First-principles data

Si on Ga's site next to a vacancy of In in InGaZnO4 (P2/m) (Ga and Zn ordered in rows, charge -2, on the In site with 6 O at 2.15 to 2.21 Å, atom: Si with 4 O at 1.62 to 1.68 Å, part of the defect) was studied in r2SCAN, where its Si Bader charge q (ground state) equals 3.20 e. Within HISS, Re on Zr's site in monoclinic ZrO2 (P21/c) (net spin 1 μB at charge -2 and 0 μB at charge -3) (remark: one charge is never the lowest (negative U); the spin is unsure; this method missed its lab check) is found to have an ε(2-/3-) − E_v of 5.72 eV and an E_c − ε(2-/3-) of 0.41 eV. Within RPBE ΔSCF on r²SCAN+rVV10 geometries, a surface Ir atom (bonded to 9 Ir, and to N of the adsorbate; 0.3 Å above the adsorbate-free surface's top heavy atom) beside reacted NF3 (split into FN (on Ir) and 2 × F (on Ir)) on adsorbate-free Ir(111) (surface coverage 0.98 nm⁻²) (remark: its lab check passed, but had no case like this; other products may be lower) is found to have an Ir 4f7/2 BE (vs. E_F, one-point calibration to experiment) of 61.20 eV and an Ir 4f7/2 relative binding energy (substrate line set to zero) of 0.39 eV. Within r²SCAN on r²SCAN+rVV10 geometries, one HCl molecule in amorphous SiO2 of low density (at one cell's bottleneck, in a ring of 9 Si and 9 O atoms, centred 2.44 Å from the nearest atom of the undisturbed glass, closest contact H to O 1.67 Å) (remark: not checked against measurements; the glass is a bond-switching model; the top is approximate, as no saddle converged) is found to have a gas permeation barrier, taken as the maximum insertion energy along the easiest path through the glass with respect to the free gas of 0.14 eV and an overall diffusion barrier along the optimal minimum-energy path (MEP) through the glass, referenced to the lowest-energy site of 0.35 eV.